Computed values

## ZrRuB (311) (Pmma, orthorhombic)
DFT (r2SCAN) results
work function: 4.02 eV

## RuSiAsP (Pnma, orthorhombic)
DFT (r2SCAN) results
net moment: 0.00 μB per atom

## Ti16Nb4N20H (P-4, tetragonal), ISPIN = 1
DFT (r2SCAN) results
energy of formation: -1.69 eV per atom

## Rb2Y2Ti3O10 (P2_1/c, monoclinic)
DFT (r2SCAN) results
density: 4.82 g/cm³
energy above competing phases: 10 meV/atom
cohesive energy: 6.36 eV/atom

## Y2RuAl (Fm-3m), (111) surface
DFT (r2SCAN) results
surface energy: 1.07 J/m²

## Cs2Ba25Ti2O28 (P4mm, tetragonal)
r²SCAN+rVV10 results
net moment: 0.00 μB per atom

## LaSc2AlN4 (Cmcm, orthorhombic)
r²SCAN+rVV10 results
volume: 12.6 Å³ per atom

## ZnSeO4 (Pnma, orthorhombic)
r²SCAN+rVV10 results
density: 4.72 g/cm³
energy above competing phases: -42 meV/atom
cohesive energy: 3.71 eV/atom

## BaIrSn2Ge (I4mm, tetragonal), neutral barium vacancy
DFT (r2SCAN) results
change of the net moment by a vacancy: 0.00 μB

## Ac3IrC4 (001) (C2/m, monoclinic)
r²SCAN+rVV10 results
surface energy: 1.05 J/m²

## TaNbO5 (Cc)
r²SCAN+rVV10 results
shear modulus: 72 GPa
Young's modulus: 183 GPa

## Zn5In4As4Te5 (Imm2, orthorhombic)
r²SCAN+rVV10 results
volume: 28.1 Å³ per atom

## TaMo2C3 (P63/mmc)
DFT (r2SCAN) results
volume: 10.6 Å³ per atom

## AgZn2AlO4 (I-42m)
hybrid DFT (HSE06) results
calculated band gap: 1.92 eV

## MgZnAl2As2Te2 (P-42_1m, tetragonal)
DFT (r2SCAN) results
bulk modulus: 56 GPa

## Mo3Sb (Pm-3n, cubic)
DFT (r2SCAN) results
bulk modulus: 235 GPa